Calculations on SnCoMn2 (space group F-43m) with PBEsol+DMFT yield a maximum PM-phase persistent d-shell moment of 3.099 μB and a maximum instantaneous local moment of a d shell of 3.348 μB. Calculations on chromium on the aluminum site (Cr_Al) in B2 AlRu (1/16 substitution) with PBEsol+DMFT yield a maximum PM-phase persistent d-shell moment of 0.413 μB and a maximum instantaneous local moment of a d shell of 1.919 μB. Calculations on the (0001) surface of Ni2Pd (space group P-3m1) (thickness t = 12.4 Å) with PBEsol+DMFT yield a maximum PM-phase persistent d-shell moment of 0.598 μB, a maximum instantaneous local moment of a d shell of 1.058 μB and a quasiparticle mass renormalization of 2.876. With PBEsol+DMFT, we obtain for sulfur on the oxygen site (S_O) (site 3 of 6) in V3BaO8 (space group P21/m) (1/32 substitution) a maximum PM-phase persistent d-shell moment of 0.942 μB and a maximum instantaneous local moment of a d shell of 1.609 μB. Calculations on a slab model of the (001) surface of MnYGe (around 14 Å in thickness, indices relative to the ordered structure's axes) with PBEsol+DMFT yield a maximum PM-phase persistent d-shell moment of 2.455 μB and a maximum instantaneous local moment of a d shell of 2.930 μB. With PBEsol+DMFT, we obtain for a neutral Nb interstitial in NbWV2S8 (space group Pmm2) (24-atom cell) a maximum PM-phase persistent d-shell moment of 0.209 μB and a maximum instantaneous local moment of a d shell of 1.839 μB. With PBEsol+DMFT, we obtain for the (100) surface of Zn5NiTi2 (space group I4/mmm) (thickness t = 5.7 Å) a maximum PM-phase persistent d-shell moment of 0.639 μB, a maximum instantaneous local moment of a d shell of 1.865 μB and a quasiparticle mass renormalization of 1.421. With PBEsol+DMFT, we obtain for sulfur on the nitrogen site (S_N) (site 5 of 5) in W4V2CN5 (space group P3m1) (with 20% sulfur) a maximum PM-phase persistent d-shell moment of 0.114 μB and a maximum instantaneous local moment of a d shell of 1.721 μB. Calculations on a neutral Y vacancy in YCo3Cu2 (space group P6/mmm) (36-atom cell) with PBEsol+DMFT yield a maximum PM-phase persistent d-shell moment of 1.037 μB and a maximum instantaneous local moment of a d shell of 1.657 μB. With PBEsol+DMFT, we obtain for the (110) surface of Ir2FeTi3 (space group P4/mmm) (thickness t = 6.2 Å) a maximum PM-phase persistent d-shell moment of 2.200 μB and a maximum instantaneous local moment of a d shell of 2.530 μB. Calculations on RhKO2 (space group R-3m) with PBEsol+DMFT yield a maximum PM-phase persistent d-shell moment of 0.000 μB and a maximum instantaneous local moment of a d shell of 1.008 μB. Calculations on the (110) surface of PtRhMnMg (space group F-43m) (thickness t = 8.6 Å) with PBEsol+DMFT yield a maximum PM-phase persistent d-shell moment of 4.017 μB and a maximum instantaneous local moment of a d shell of 4.106 μB.